First-principles data

clean Ru(0001) surface, surface Ru atom (bonded to 9 Ru, and to Cl and W of the adsorbate; 0.1 Å above the adsorbate-free surface's top heavy atom; one of 2 alike) beside the adsorbed product of the step WCl4* → WCl3* + Cl* (earlier: WCl5 dissociates at its bond to Cl), surface coverage 0.99 nm⁻² | r²SCAN on r²SCAN+rVV10 geometries (remark: the product may have lower forms) | ground-state partial charge on Ru from Bader analysis 0.06 e | Ru Bader charge (core-hole state, incl. hole charge) -0.22 e | spread of initial-state Ru 3d5/2 binding-energy shifts over like sites (maximum minus minimum) 0.08 eV
bare RuAl(110), surface Ru atom (bonded to 6 Al and 4 Ru, and to N and O of the adsorbate; level with the adsorbate-free surface's top heavy atom) beside reacted NO (split into N (on Al and Ru) and O (on Al and Ru)), coverage 1.00 per nm² | r²SCAN on r²SCAN+rVV10 geometries (remark: other products may be lower) | ground-state partial charge on Ru from Bader analysis -0.73 e | Ru Bader charge (core-hole state, incl. hole charge) -0.79 e